{"compound": "amorphous InGaZnO4", "system": "In atom (neighbours O at 2.08, 2.16, 2.17, 2.20, 2.25 and 2.32 Å; nearest metal Ga at 2.97 Å; 4.4 Å from the defect) at an O vacancy holding two H (charge +1; as two H on metals; the missing O was bonded to 2 In, 1 Ga and 1 Zn; nearest metals Ga at 2.1 Å, In at 2.2 Å, Zn at 2.3 Å, In at 2.5 Å and Zn at 3.2 Å)", "method": "HSE06 on r²SCAN geometries", "remark": "a learned potential made the glass; the structure isn't a minimum in HSE06; this method's Ga and In couplings were 30 to 70% too small in two measured radicals; the isotropic part lacks core polarization; this form is never the stable one in HSE06", "a_iso(¹¹⁵In) [MHz]": -51.5, "principal ¹¹⁵In hyperfine coupling constant of least magnitude [MHz]": -37.1, "principal value of A(¹¹⁵In) with the second-largest magnitude [MHz]": -58.2, "principal ¹¹⁵In hyperfine coupling constant of greatest magnitude [MHz]": -59.3}